hydroxylated monoclinic HfO2(-111), with 2.3 terminal OH and 2.3 bridging OH per nm², reaction O-H* + O-Zr(C5H5)(NMe2)2* → (O)2Zr(C5H5)(NMe2)* + HNMe2 (later ligand exchange; following O-H* + ZrCp(NMe2)3 → O-Zr(C5H5)(NMe2)2* + HNMe2; the grafted Zr is bonded to two O of the surface), 1.31 nm² cell by transition-state theory on HSE06-D3(BJ)//r²SCAN+rVV10 (remark: r2SCAN+rVV10 missed its lab check on barriers; a higher saddle may lie on the way; the products lie above the transition state) -> log10(k/s⁻¹) at 100 °C -2.6, log10(k/s⁻¹) at 200 °C 0.8, log10(k/s⁻¹) at 300 °C 3.0, log10(k/s⁻¹) at 400 °C 4.5
β-Si3N4(0001) terminated with 6.0 NH2 and 6.0 NH groups per nm², reaction N-H* + Al(OiPr)3 → N-Al(OiPr)2* + iPrOH (first ligand exchange), 1.50 nm² cell by transition-state theory on HSE06-D3(BJ)//r²SCAN+rVV10 (remark: r2SCAN+rVV10 missed its lab check on barriers; the products lie above the transition state) -> common logarithm of the rate coefficient in s⁻¹ for reaction from the adsorbed state at T = 100 °C -1.5, common logarithm of the rate coefficient in s⁻¹ for reaction from the adsorbed state at T = 200 °C 1.6, common logarithm of the rate coefficient in s⁻¹ for reaction from the adsorbed state at T = 300 °C 3.6, common logarithm of the rate coefficient in s⁻¹ for reaction from the adsorbed state at T = 400 °C 5.1
α-cristobalite SiO2(101) slab with 4.9 single Si–OH groups per square nanometer of surface, reaction O-SiH2(OH)* + H2O → O-SiH(OH)2* + H2 (co-reactant's ligand exchange; following O-H* + SiH2(NEt2)2 → O-SiH2(NEt2)* + HNEt2 and then O-SiH2(NEt2)* + H2O → O-SiH2(OH)* + HNEt2; the grafted Si is bonded to one O of the surface), 1.63 nm² cell by transition-state theory on r²SCAN+rVV10 (remark: this method missed its lab check on barriers; a higher saddle may lie on the way) -> common logarithm of the rate coefficient in s⁻¹ for reaction from the adsorbed state at T = 300 °C 0.1, common logarithm of the rate coefficient in s⁻¹ for reaction from the adsorbed state at T = 400 °C 1.7
otherwise clean InN(10-10), reaction In(CH3)2* → InCH3* + CH3* (decomposition of an adsorbed fragment; the group's CH3 moves to a surface In atom that is three or more bonds from its site, and its In atom bonds to a surface N atom that is two bonds from its site) at two bonded surface atoms (In-H and N-In(CH3)2), 1.61 nm² cell by transition-state theory on rev-vdW-DF2//r²SCAN+rVV10 (remark: r2SCAN+rVV10 missed its lab check on barriers; the surface rearranged as it relaxed) -> log10 kIS→TS (k in s⁻¹, IS = start of the path) at 400 °C 10.4, log10 kIS→TS (k in s⁻¹, IS = start of the path) at 550 °C 10.7, log10 kIS→TS (k in s⁻¹, IS = start of the path) at 700 °C 10.9